Calculated properties

Cd2Sn2AsP3 (Fmm2) | SevenNet-0 (machine-learned potential) | mean atomic volume: 26.9 Å^3/atom